Simulation summary

baddeleyite-type hafnium oxide, Ti–H complex (Ti_Hf–Hᵢ), total magnetization (μB): 1 for q = 0, 0 for q = -1, metastable minimum for q = 0 | HSE06 hybrid DFT (remark: one charge is never the lowest (negative U); a lower electronic state was found; such energies were too low in their lab check) | vertical photoionization energy for electron emission from charge state -1: 4.59 eV
IGZO (InGaZnO₄) (P2/m, No. 10), Al–O complex (Al_Zn–Oᵢ), ordered cations, spin moment of 1 μB in the 0 charge state and 0 μB in the -1 charge state | r2SCAN meta-GGA (remark: one charge is never the lowest (negative U); such energies were too low in their lab check) | vertical photoionization energy for electron emission from charge state -1: 1.73 eV | vertical photoluminescence energy for hole capture at charge -1: 0.06 eV
HfZrO4 (Pc), F on O's site next to interstitial H, on the O site with 1 Hf + 2 Zr neighbours at a mean 2.11 Å, net spin 1 μB at charge +1 and 0 μB at charge 0, in a metastable form at charge 0 | HISS (remark: one charge is never the lowest (negative U); such values missed their lab check) | vertical photoionization energy for electron emission from charge state 0: 1.96 eV
diamond cubic Si (Fd-3m), C on Si's site next to interstitial Cr, net spin 5 μB at charge +1 and 4 μB at charge 0, in a metastable form at charge +1 | HISS (remark: the pair isn't bound at some charges; a lower electronic state isn't ruled out; such values missed their lab check) | vertical photoionization energy for electron emission from charge state 0: 1.26 eV | vertical photoluminescence energy for hole capture at charge 0: 0.17 eV